Crystal; Symmetry; Theory; Result; experimental value
trigonal ZnAl2; P-3m1, trigonal; r²SCAN, quasi-harmonic to first order; "mean linear thermal expansion coefficient at 300 K from r2SCAN 19.97 ppm/°C; Grüneisen γ (300 K, r²SCAN) 2.11; (∂P/∂T)_V at 300 K (r2SCAN) 5.24 MPa/K"; -
orthorhombic La2InTe; Cmcm, orthorhombic; r²SCAN, quasi-harmonic to first order; "mean linear thermal expansion coefficient at 300 K from r2SCAN 11.5 ppm/°C; mean αL (r²SCAN, 300–1000 K) 11.8 ppm/°C; Grüneisen γ (300 K, r²SCAN) 1.48; (∂P/∂T)_V at 300 K (r2SCAN) 1.81 MPa/K"; -
orthorhombic Y2Ni2Hg; Immm, orthorhombic; r²SCAN, quasi-harmonic to first order; "mean linear thermal expansion coefficient at 300 K from r2SCAN 13.41 ppm/°C; mean αL (r²SCAN, 300–1000 K) 14.0 ppm/°C; Grüneisen γ (300 K, r²SCAN) 1.76; (∂P/∂T)_V at 300 K (r2SCAN) 3.67 MPa/K"; -
zinc-blende CdS; F-43m; r²SCAN, quasi-harmonic to first order; "mean linear thermal expansion coefficient at 300 K from r2SCAN 4.0 ppm/°C; mean αL (r²SCAN, 300–1000 K) 4.7 ppm/°C; Grüneisen γ (300 K, r²SCAN) 0.48; (∂P/∂T)_V at 300 K (r2SCAN) 0.72 MPa/K"; "CdS (P63mc): Grüneisen parameter = 0.49 (298 K); CdS (wurtzite, P63mc): linear thermal expansion coefficient = 4 10⁻⁶/K"
trigonal BaSi4O9; P321, trigonal; r²SCAN, quasi-harmonic to first order; "mean linear thermal expansion coefficient at 300 K from r2SCAN 4.6 ppm/°C; mean αL (r²SCAN, 300–1000 K) 6.0 ppm/°C; Grüneisen γ (300 K, r²SCAN) 0.76; (∂P/∂T)_V at 300 K (r2SCAN) 1.65 MPa/K"; -
orthorhombic Zr3Mn2Ga6; Pmmn, orthorhombic; r²SCAN, quasi-harmonic to first order; "mean linear thermal expansion coefficient at 300 K from r2SCAN 11.67 ppm/°C; mean αL (r²SCAN, 300–1000 K) 12.2 ppm/°C; Grüneisen γ (300 K, r²SCAN) 1.55; (∂P/∂T)_V at 300 K (r2SCAN) 3.61 MPa/K"; -
orthorhombic RuIr2; Immm, orthorhombic; r²SCAN, quasi-harmonic to first order; "mean linear thermal expansion coefficient at 300 K from r2SCAN 6.75 ppm/°C; mean αL (r²SCAN, 300–1000 K) 7.1 ppm/°C; Grüneisen γ (300 K, r²SCAN) 2.52; (∂P/∂T)_V at 300 K (r2SCAN) 7.30 MPa/K"; -
α-strontium metatantalate; -; r²SCAN, quasi-harmonic to first order; "mean linear thermal expansion coefficient at 300 K from r2SCAN 7.1 ppm/°C; mean αL (r²SCAN, 300–1000 K) 8.3 ppm/°C; Grüneisen γ (300 K, r²SCAN) 1.19; (∂P/∂T)_V at 300 K (r2SCAN) 2.85 MPa/K"; -
Lu2BeC2; I4/mmm; r²SCAN, quasi-harmonic to first order; "mean linear thermal expansion coefficient at 300 K from r2SCAN 6.69 ppm/°C; mean αL (r²SCAN, 300–1000 K) 7.9 ppm/°C; Grüneisen γ (300 K, r²SCAN) 1.03; (∂P/∂T)_V at 300 K (r2SCAN) 2.33 MPa/K"; -
ScHf2N3; Immm; r²SCAN, quasi-harmonic to first order; "mean linear thermal expansion coefficient at 300 K from r2SCAN 6.5 ppm/°C; mean αL (r²SCAN, 300–1000 K) 7.69 ppm/°C; Grüneisen γ (300 K, r²SCAN) 1.74; (∂P/∂T)_V at 300 K (r2SCAN) 4.91 MPa/K"; -
orthorhombic La2RuRh4B4; Fmmm, orthorhombic; r²SCAN, quasi-harmonic to first order; "mean linear thermal expansion coefficient at 300 K from r2SCAN 7.6 ppm/°C; mean αL (r²SCAN, 300–1000 K) 8.5 ppm/°C; Grüneisen γ (300 K, r²SCAN) 1.73; (∂P/∂T)_V at 300 K (r2SCAN) 4.22 MPa/K"; -
cubic BaInO3; Pm-3m, cubic; r²SCAN, quasi-harmonic to first order; "mean linear thermal expansion coefficient at 300 K from r2SCAN 16.61 ppm/°C; mean αL (r²SCAN, 300–1000 K) 18.0 ppm/°C; Grüneisen γ (300 K, r²SCAN) 2.29; (∂P/∂T)_V at 300 K (r2SCAN) 5.59 MPa/K"; -
monoclinic YRuO4; P2_1/c, monoclinic; r²SCAN, quasi-harmonic to first order; "mean linear thermal expansion coefficient at 300 K from r2SCAN 5.9 ppm/°C; mean αL (r²SCAN, 300–1000 K) 7.1 ppm/°C; Grüneisen γ (300 K, r²SCAN) 1.08; (∂P/∂T)_V at 300 K (r2SCAN) 2.86 MPa/K"; -
BaLa2O4; Pnma; r²SCAN, quasi-harmonic to first order; "mean linear thermal expansion coefficient at 300 K from r2SCAN 12.5 ppm/°C; mean αL (r²SCAN, 300–1000 K) 13.2 ppm/°C; Grüneisen γ (300 K, r²SCAN) 1.52; (∂P/∂T)_V at 300 K (r2SCAN) 3.11 MPa/K"; -
rhombohedral Zr2Al4C5; R-3m, rhombohedral; r²SCAN, quasi-harmonic to first order; "mean linear thermal expansion coefficient at 300 K from r2SCAN 5.9 ppm/°C; mean αL (r²SCAN, 300–1000 K) 7.49 ppm/°C; Grüneisen γ (300 K, r²SCAN) 1.39; (∂P/∂T)_V at 300 K (r2SCAN) 3.36 MPa/K"; -
fluorite-type nickel disilicide; -; r²SCAN, quasi-harmonic to first order; "mean linear thermal expansion coefficient at 300 K from r2SCAN 9.9 ppm/°C; mean αL (r²SCAN, 300–1000 K) 11.1 ppm/°C; Grüneisen γ (300 K, r²SCAN) 1.72; (∂P/∂T)_V at 300 K (r2SCAN) 4.68 MPa/K"; linear thermal expansion coefficient = 12.06 10⁻⁶/K